Si(111) with a Mo$_3$Si overlayer, with interfacial F | r²SCAN with HSE06 band edges (remark: this method failed its lab check) | n-type Schottky barrier: 0.57 eV | p-type Schottky barrier: 0.55 eV
TaGe$_2$(0001) (P6$_2$22) grown on CdF$_2$(111) (Fm-3m) | r²SCAN+rVV10 | minimum atom–atom distance between film and substrate: 1.99 angstrom | interface dipole Δ: -0.05 eV
amorphous Ti0.9Ba0.1O1.9 on GaN | r²SCAN with hybrid band edges (remark: a learned potential made the glass; this method failed a lab check: barrier for electrons) | band offset CBM(Ti$_{0.9}$Ba$_{0.1}$O$_{1.9}$) − CBM(GaN): 0.873 eV
HfO$_2$(110) (Fm-3m) grown on BaTiO$_3$(010) (Amm2) | r²SCAN+rVV10 | interfacial work of separation: 1.96 J m⁻² | minimum atom–atom distance between film and substrate: 1.92 angstrom | interface dipole Δ: 0.75 eV